Calculated properties

Q: What does PBEsol on r²SCAN+rVV10 geometries give for a (001) superlattice of rutile TiO2 and GeO2 (3 and 1 cation planes in turn, stress-free, space group Amm2, the ideal rutile cell's axes a ≤ b) (remark: this method missed its lab check)?
A: The electronic dielectric constant along a is 6.40, the electronic dielectric constant ε$_{∞}$ along b is 6.40 and the optical permittivity ε$_{∞}$ along c is 7.62.

Q: What does PBEsol ΔSCF on r²SCAN+rVV10 geometries give for a B atom (bonded to 3 H, and to O of the surface) of intact adsorbed BH3 on amorphous Al$_{2}$O$_{3}$ surface at a coverage of 7.2 OH per nm² (at a coverage of 0.90/nm²) (remark: not checked against measurements; one small patch, and a learned potential made the glass; the surface is metastable, as it has a lower form; a bond of the surface opens)?
A: The B 1s XPS peak shift in binding energy, referenced to B with 3 bonded H neighbours in BH$_{3}$ vapour is -4.17 eV.

Task: estimate the PBE0-D3(BJ)//ωB97X-D3(BJ) result for the polar dissociation of an isolated InHI$_{2}$ molecule to InHI⁺ and I⁻ by electron impact (remark: not checked against measurements).
Answer: thermochemical onset at 0 K 6.90 eV

Task: estimate the ωB97X-D3(BJ) result for gaseous Ni(CNMe)⁺ (doublet, cation of: (methyl isocyanide)nickel).
Answer: zero-point energy 1.301 eV, minimum harmonic frequency ω$_{min}$ 147 1/cm and highest vibrational frequency in the harmonic approximation 3198 1/cm

Q: What does ωB97M(2) with measured sublimation enthalpies give for the reaction Ir(CH2CHCH2)3(g) + 21/2 H2(g) → Ir(s) + 9 CH4(g) (remark: the same calculation in ωB97M-V missed its lab check)?
A: The enthalpy of reaction at 298 K is -9.16 eV.

Task: estimate the r²SCAN+rVV10 result for the reaction HF(g) → HF(surface, split or whole) on initially bare β-Si3N4(10-10), after adsorbing 0.8 HF per nm² (1.32 nm² cell) (remark: not checked against measurements; a rebuilt layer, which a real surface needn't reach).
Answer: average ΔE of reaction over the coverage range from zero to the present coverage -4.78 eV

Task: estimate the RPBE//rev-vdW-DF2 result for CH$_{3}$CH$_{2}$NHCH$_{3}$* dissociation to CH$_{3}$NHCH$_{2}$CH$_{2}$* + H* at the (111) surface of nickel.
Answer: activation energy from the adsorbed reactant 1.00 eV and E$_{TS}$ relative to the gas-phase reactant 0.86 eV

Task: estimate the DFT-r2SCAN result for selenium replacing tellurium at the intrinsic stacking fault on the (111) plane in CdTe [F$\bar{4}$3m, no. 216] (charge state 0) (remark: not checked against measurements).
Answer: segregation energy at the site closest to the fault plane (negative = bound) 0.000 eV, ΔE$_{seg}$ (most favorable site near the fault, negative = segregation favored) -0.001 eV and change in fault energy per 1% of sites, estimated for a dilute random solid solution -0.1 mJ/m²

Task: estimate the r²SCAN + harmonic transition-state theory result for C$_{i}$ migration in Cu [Fm$\bar{3}$m, no. 225] (remark: this method missed its lab check on diffusivities).
Answer: log₁₀[D(100 °C)/(m² s⁻¹)] -21.2, log₁₀[D(400 °C)/(m² s⁻¹)] -14.2, log₁₀[D(800 °C)/(m² s⁻¹)] -11.0, activation energy for diffusion from the Arrhenius slope at 400 °C 1.16 eV and common logarithm of the diffusion frequency factor D₀ in m²/s at 400 °C -5.6

Q: What does rev-vdW-DF2//r²SCAN+rVV10 give for SiMe3(NMe2) adsorbed on amorphous SiO2 with 4.1 F per nm² (coverage 0.69 per nm², intact) (remark: not checked against measurements; one small patch, and a learned potential made the glass; the surface is metastable, as it has a lower form)?
A: The adsorption energy, defined as E(adsorbate/surface) − E(surface) − E(free adsorbate) is -0.58 eV.

Task: estimate the RPBE ΔSCF on r²SCAN+rVV10 geometries result for an In atom (bonded to 3 Cl, and to Co and Si of the surface) of intact adsorbed InCl3 on pristine CoSi$_{2}$(111) terminated by a complete Si–Co–Si triple layer (at a coverage of 0.91/nm²) (remark: not checked against measurements; at best metastable, as a reacted form is lower).
Answer: ΔE$_{B}$(In 3d5/2) relative to In bound to 3 Cl in InCl$_{3}$(g), with the adsorbate-free work function φ added to the Fermi-referenced E$_{B}$ -3.38 eV

Q: What does PBE0-D3(BJ)//ωB97X-D3(BJ) give for the gas-phase dissociation GeCl3(OAc) → GeCl2(OAc) + Cl (remark: not checked against measurements)?
A: The bond dissociation energy at 0 K is 3.70 eV.

Task: estimate the r²SCAN ΔSCF result for the (F$_{O}$–Zn$_{In}$) defect complex in cubic In$_{2}$O$_{3}$ (charge 0, on the In site with 6 O at 2.13 to 2.23 Å, atom: O with 1 Zn at 2.04 Å and 3 In at 2.16 to 2.20 Å, 2.0 Å from the defect) (remark: such values missed their lab check).
Answer: O 1s core-level shift (CLS) referenced to the ideal bulk crystal -0.29 eV, O 1s initial-state CLS vs. defect-free bulk -0.28 eV and final-state contribution to the O 1s core-level shift relative to the perfect crystal -0.01 eV

Task: estimate the HSE06 (partly with r²SCAN force constants) + T-matrix and Boltzmann transport result for the O$_{C}$ defect in diamond (C) (charge -2, defect conc. 1E20 cm-3, w/o free-carrier scattering) (remark: the same calculation in r2SCAN missed its lab check on dopants that give free carriers; from a small supercell, whose images affect the defect strongly).
Answer: lattice thermal conductivity κ$_{L}$ at 200 K 1500 W/m-K, lattice thermal conductivity κ$_{L}$ at 400 K 568 W/m-K and lattice thermal conductivity κ$_{L}$ at 600 K 463 W/m-K

Q: What does r²SCAN+rVV10 give for perovskite-structured BaTiO$_{3}$ (orthorhombic Amm2 film, (001) epitaxy, isotropic in-plane strain +3%, pseudocubic b ≥ a) (remark: not checked against measurements; the cell is polar, so this may be a frozen ferroelectric's response)?
A: The point-charge polarization with formal ionic charges is 32.3 μC/cm².

Task: estimate the rev-vdW-DF2 result for solid Ti(C13H14)(OMe)(Me) (C13H14 has SMILES CC(C)(c1ccc[cH-]1)c1ccc[cH-]1) (molecular solid, space group: P21/c, formula units per primitive cell: 4, packing: hypothetical, from the Zr analog).
Answer: d$_{avg}$(Ti–O) 1.844 Å, d$_{avg}$(Ti–C) 2.390 Å, shortest C···H contact between neighbouring molecules 2.67 Å, shortest O···H contact between neighbouring molecules 2.42 Å and shortest intermolecular d(H···H) 2.14 Å

Task: estimate the transition-state theory on r²SCAN+rVV10 result for one HCl molecule in FSG (SiOF) with 7 at.% F (modeled as Si$_{36}$F$_{8}$O$_{68}$) (bottleneck geometry for a single cell: centre to nearest atom of the empty glass 2.02 Å, ring composition 7 Si and 7 O, shortest guest–glass separation H···O 1.80 Å) (remark: not checked against measurements; the glass is a bond-switching model; uncertain by an order of magnitude or more; a real film may be far more permeable).
Answer: log₁₀[P/(mol m⁻¹ s⁻¹ Pa⁻¹)] (that cell, dilute gas, 200 °C) -24.9, log₁₀[P/(mol m⁻¹ s⁻¹ Pa⁻¹)] (that cell, dilute gas, 400 °C) -22.1 and log₁₀[P/(mol m⁻¹ s⁻¹ Pa⁻¹)] (that cell, dilute gas, 900 °C) -19.1

Q: What does rev-vdW-DF2 give for the dissociation of adsorbed CH$_{3}$NH$_{2}$ into adsorbed CH$_{2}$NH$_{2}$ and adsorbed H on the Si-terminated (021) surface of C49-TiSi$_{2}$ (indexed with a < c < b) (remark: not checked against measurements)?
A: The reaction energy at infinite separation of the adsorbed species is -0.45 eV.

Q: What does LAK on r²SCAN geometries give for an O atom (bonded to 2 In, 1 Ga and 1 Zn; 3.15 Å from the defect) at an O vacancy (charge +2; the missing O was bonded to 1 In, 1 Ga and 2 Zn; nearest metals Zn at 1.7 Å, In at 2.3 Å, Ga at 2.5 Å, Zn at 3.1 Å and Zn at 3.3 Å) in amorphous In-Ga-Zn oxide (In:Ga:Zn = 1:1:2) (remark: such values missed their lab check; a learned potential made the glass; includes a lasting rearrangement of the glass; the sign means little, as η is near 1)?
A: The NQCC C_Q for ¹⁷O is -4.00 MHz.

Q: What does DFT-r2SCAN give for the Ga$_{W}$ defect in W (remark: the same calculation in PBEsol missed its lab check)?
A: The elastic dipole P, with P$_{ij}$ = P δ$_{ij}$ (positive for expansion of the host) is -2.5 eV.

Task: estimate the collision-limit rate theory on PBE0-D3(BJ)//ωB97X-D3(BJ) result for the bimolecular gas-phase exchange ScBr₃ + AlCl₃ → ScBr₂Cl + AlBrCl₂ (remark: not checked against measurements; no saddle was found, and the real rate may be far lower; the pair may be trapped as a complex).
Answer: upper bound on log10(k$_{∞}$/cm³ molecule⁻¹ s⁻¹) at 100 °C -9.7, upper bound on log10(k$_{∞}$/cm³ molecule⁻¹ s⁻¹) at 200 °C -9.6, upper bound on log10(k$_{∞}$/cm³ molecule⁻¹ s⁻¹) at 300 °C -9.6 and upper bound on log10(k$_{∞}$/cm³ molecule⁻¹ s⁻¹) at 400 °C -9.6

Q: What does HSE06 on r²SCAN+rVV10 geometries give for paired Sc_Al substituents at the 180° DW on (10$\bar{1}$0) in wz-AlN ((10-10) IDB*, defect charge q = 0, sites (0.333, 0.667, 0) and (-0.667, -0.333, 0) referred to the non-polar parent structure, wall area per defect 93 Å²) (remark: not checked against measurements)?
A: The trapping energy of the defect at the domain wall, positive if attractive is 0.065 eV and the absolute value of the defect energy difference between the two domains is 0.000 eV.

Task: estimate the r²SCAN+rVV10 result for a slab model of the monoclinic ZrO$_{2}$ ($\bar{1}$11) surface (P21/c, free-standing, 5 cation layers) (2 O replaced by NH on each surface per 44 Å² cell) (remark: not checked against measurements).
Answer: d_1,2 (cation layers numbered from the surface, mean of both surfaces) 3.134 Å and d_2,3 (cation layers numbered from the surface, mean of both surfaces) 3.176 Å

Task: estimate the ωB97M-V//ωB97X-D3(BJ) result for gaseous Mo(EtCp)(CO)2(NO) (name: dicarbonyl(ethylcyclopentadienyl)(nitrosyl)molybdenum) (remark: not checked against measurements; the double hybrid and the other functionals disagree).
Answer: vertical ionization energy 7.63 eV and adiabatic ionization potential 7.27 eV